Simulation summary

Within r²SCAN+rVV10, antipolar orthorhombic (Pbca) ZrO2 with Y on 6.25% of the cation sites and Ta on 6.25% of the cation sites (clamped to the polar phase's (001) plane at 0% biaxial strain, in its own lowest orientation, one quasi-random Zr28Y2Ta2O64 cell) is found to have a mean Bader charge of Y of 2.25 e, a mean Bader charge of Zr of 2.69 e, a mean Bader charge of Ta of 3.04 e and a mean Bader charge of O of -1.34 e.

Within r²SCAN+rVV10, tetragonal (P42/nmc) ZrO2 with Ta on 3.12% of the cation sites and N on 1.56% of the anion sites (stress-free, one quasi-random Zr31TaO63N cell) (remark: this method missed its lab check) is found to have a mean static permittivity (at fixed strain) of 52.0, a lowest principal static permittivity (at fixed strain) of 18.7, a middle principal static permittivity (at fixed strain) of 64.6 and a highest principal static permittivity (at fixed strain) of 72.7.

Within PBEsol + Landauer transport, the Σ13 (111) twist grain boundary in fcc Cu (remark: the same calculation in r2SCAN missed its lab check) is found to have a specific resistance of 0.117 fΩ m², a mean electron reflection probability of 11.6 % and a Landauer conductance per area of 0.9860 ×10¹⁵ S/m².

Within r²SCAN+rVV10, Cl-substituted α-quartz SiO2(0001) (1.4 O nm⁻² removed from the clean siloxane surface, 2 Cl added per O removed) (1.44 nm² supercell) (remark: a rebuilt layer, which a real surface needn't reach) is found to have a mean Bader charge before the modification (surface Si bonded to 1 Cl of the added atoms) of 3.35 e, a mean Bader charge after the modification (surface Si bonded to 1 Cl of the added atoms) of 3.31 e, a mean length of the intact back bonds to O before the modification (surface Si bonded to 1 Cl of the added atoms) of 1.609 Å and a mean length of the intact back bonds to O after the modification (surface Si bonded to 1 Cl of the added atoms) of 1.603 Å.

Within r²SCAN + T-matrix and Boltzmann transport, cadmium at the silicon position (CdSi) in 3C-silicon carbide (q = +1, S = 3/2, without phonon–carrier scattering, n_def = 1×10²⁰ cm⁻³) (remark: this method missed its lab check on dopants that give free carriers; the defect's scattering is probably a little low; leaves out scattering by the defect's spin or reorientation) is found to have a mean phonon-defect scattering rate (2 THz) of 1.5 ns⁻¹, a mean phonon-defect scattering rate (3 THz) of 32 ns⁻¹, a mean phonon-defect scattering rate (4 THz) of 670 ns⁻¹, a mean phonon-defect scattering rate (6 THz) of 53 ns⁻¹, a mean phonon-defect scattering rate (8 THz) of 84 ns⁻¹ and a mean phonon-defect scattering rate (12 THz) of 100 ns⁻¹.

Within transition-state theory on RPBE-D3(0) on r²SCAN+rVV10 geometries, one Kr atom on free-standing graphene with a six-atom hole (one ring) whose 6 rim atoms each carry one H (remark: not checked against measurements; rough, by a factor of ten or more; no tunnelling) is found to have a log10 of the rate of crossing the barrier through the sheet in s⁻¹ (per opening, from the gas at 1 bar, 25 °C) of -40.8 and a log10 of the rate of crossing the barrier through the sheet in s⁻¹ (per opening, from the gas at 1 bar, 400 °C) of -14.9.

ClF3 on Si(100)-(2×1) with each dimer atom capped by a single H (coverage 0.85 × 10¹⁴ cm⁻², molecular state) was studied in r²SCAN+rVV10 (remark: at best metastable, as a reacted form is lower in r2SCAN+rVV10), where its shortest bond from adsorbate Cl to surface H equals 1.94 Å and its largest change in Cl-F bond length on adsorption equals 0.091 Å.

dissociation of adsorbed CO2 into CO* and O* on Si-terminated TaSi2(10-12) was studied in RPBE//rev-vdW-DF2 (remark: the surface itself rearranges; the reactant is unbound in this method, so this means little), where its activation barrier from the adsorbed reactant equals 0.26 eV.

The reaction Ru(tmm)(CO)3 → Ru(CO)3* + tmm* (Ru(tmm)(CO)3 = tricarbonyl(trimethylenemethane)ruthenium) at a full inhibitor layer of butanethiol (bound by BuSH → C4H9S* + H*; 5.1 per nm²), less one molecule per cell, on bare C54-TiSi2(001) (1.57 nm² cell, gas at 10 Pa) was studied in transition-state theory on optB88-vdW//r²SCAN+rVV10 (remark: not checked against measurements; from a constrained structure, not a true saddle; the final products' energy is unknown; the slab has a lower form; with estimated vibrations), where its log10 of the net rate per site in s⁻¹, ignoring competing reactions (150 °C) equals -40.1, its log10 of the net rate per site in s⁻¹, ignoring competing reactions (250 °C) equals -32.9 and its log10 of the net rate per site in s⁻¹, ignoring competing reactions (350 °C) equals -27.9.

the aqueous oxidation of the Si-Si bond of Si(SiH3)(CH3)(OH)-SiH3 (a cluster model of silicon with carbon) by peracetic acid (3 extra explicit H2O, [etchant] = 1 M, multistep oxidation pathway) was studied in ωB97M-V/C-PCM//B3LYP-D4 (remark: this method missed its lab check), where its Gibbs energy barrier at 25 °C (largest rise from the reactants or any minimum reached first) equals 103.7 kJ/mol and its log10 of the Eyring rate per bond in s⁻¹ (25 °C, 1 mol/L of etchant) equals -5.4.

Within RPBE//r²SCAN+rVV10, the etch step *MoF4 + *F → MoF5(g) (the Mo is an adatom, and takes F from the terrace) on Mo(110) at a terrace loading of 3.6 F/nm² (1.12 nm² supercell) (remark: not checked against measurements; the open-shell product is less sure) is found to have a reaction energy (to the separated products) of 3.30 eV and a desorption energy of the gaseous product of 2.76 eV.

Nb substituting for Mo in free-standing monolayer 2H-MoSe2 was studied in DFT-HSE06 (remark: such values missed their lab check), where its transition level above valence band (0/-1) equals 0.54 eV, its transition level below conduction band (0/-1) equals 1.43 eV and its transition level relative to the vacuum level (0/-1) equals -5.18 eV.

Within r²SCAN+rVV10, Gd-doped wurtzite Al0.67Sc0.33N with Gd on 8.33% of cation sites (zero pressure, one Al28Sc16Gd4N48 SQS, single-domain state) (remark: not checked against measurements) is found to have an elastic constant C11 of 273 GPa, an elastic constant C12 of 146 GPa, an elastic constant C13 of 131 GPa, an elastic constant C33 of 201 GPa and an elastic constant C44 of 92 GPa.

Within LC-ωPBE-D3(BJ)/SMD//B3LYP-D4, the Zr(OH)3-NH2 + OH⁻ reaction in water (Zr–N cleavage, cluster model of an oxidized Zr nitride surface) (with 3 extra water molecules treated explicitly, 1 mol L⁻¹ etchant, via hydrolysis) (remark: this method missed its lab check; the metal has fewer neighbors than in many solids, so may react far more easily than its film; the metal may hold too few waters; ωB97M-V's barriers on metals are below measured ones) is found to have a Gibbs energy barrier at 25 °C (largest rise from the reactants or any minimum reached first) of 42.0 kJ/mol and a log10 of the Eyring rate per bond in s⁻¹ (25 °C, 1 mol/L of etchant) of 5.4.

Within optB88-vdW//rev-vdW-DF2, adsorbed CHOH on W(110) (remark: the same calculation in rev-vdW-DF2 missed its lab check; some starts fell apart, so it may be short-lived) is found to have a formation energy (against CH4(g), H2O(g) and H2(g)) of 0.85 eV.

Within B2GP-PLYP-D3(BJ)//ωB97X-D3(BJ), the gas-phase dissociative ionization e⁻ + ScH2(NH2) → ScH(NH2)⁺ (rearranged) + H + 2 e⁻ (remark: not checked against measurements; a ground state's spin is unsure) is found to have a thermochemical threshold energy at 0 K of 9.43 eV.